Calculations on the removal of one surface atom as GeF4(g) on initially bare Si0.5Ge0.5(100), with buckled dimers (p(2×2)), after adsorbing 4.9 HF per nm² (1.23 nm² supercell) with rev-vdW-DF2//r2SCAN+rVV10 (remark: not checked against measurements; a rebuilt layer, which a real surface needn't reach; an upper bound; one random arrangement of the alloy) yield a removal energy (at the easiest site found, with any ligands taken from the surface) of 9.48 eV.
With HSE06//r2SCAN+rVV10, we obtain for the removal of one surface atom as HfF4(g) on reconstructed fluorinated monoclinic HfO₂(1̄11) surface bearing F, after replacement of 1.5 O atoms per nm² with 2 F each (1.31 nm² supercell) (remark: not checked against measurements; a rebuilt layer, which a real surface needn't reach; an upper bound) a removal energy (at the easiest site found, with any ligands taken from the surface) of 2.05 eV.
Calculations on the removal of one surface atom as SiCl(g) on Si(100)-(2×1), with one H on each dimer atom, after replacing 6.8 H per nm² by Cl (1.18 nm² cell) with HSE06//r2SCAN+rVV10 (remark: not checked against measurements; an upper bound) yield a removal energy (at the easiest site found, with any ligands taken from the surface) of 5.99 eV.
With RPBE//r2SCAN+rVV10, we obtain for the removal of one surface atom as TiCl4(g) on initially bare TiN(100), after replacing 5.6 N per nm² by 3 Cl each (0.71 nm² cell) (remark: not checked against measurements; a rebuilt layer, which a real surface needn't reach; an upper bound) a removal energy (at the easiest site found, with any ligands taken from the surface) of 0.51 eV.
Calculations on the removal of one surface atom as NH3(g) on AlN(10-10), with one F on each top Al and one H on each top N, after adsorbing 6.5 HF per nm² (0.93 nm² supercell) with RPBE//r2SCAN+rVV10 (remark: not checked against measurements; a rebuilt layer, which a real surface needn't reach; an upper bound) yield a removal energy (at the easiest site found, with any ligands taken from the surface) of 0.88 eV.
Calculations on the removal of one surface atom as Ag(g) on initially bare Ag(111), after adsorbing 4.6 I per nm² (0.86 nm² cell) with r2SCAN+rVV10 (remark: not checked against measurements; an upper bound) yield a removal energy (at the easiest site found, with any ligands taken from the surface) of 3.55 eV.
Calculations on the removal of one surface atom as ZnF2(g) on fluorinated wurtzite ZnO(0001), with 5.6 bridging F per nm², after replacing 5.5 O per nm² by 2 F each (1.08 nm² cell) with HSE06//r2SCAN+rVV10 (remark: not checked against measurements; an upper bound; the polar slab has an unscreened field) yield a removal energy (at the easiest site found, with any ligands taken from the surface) of 3.10 eV.
Calculations on the removal of one surface atom as H2O(g) on OH-terminated a-Al₂O₃ with 3.6 HF/nm² adsorbed (rearranged structure) (1.11 nm² supercell) with rev-vdW-DF2//r2SCAN+rVV10 (remark: not checked against measurements; a rebuilt layer, which a real surface needn't reach; an upper bound; one patch of a glass that a learned potential made) yield a removal energy (at the easiest site found, with any ligands taken from the surface) of 0.74 eV.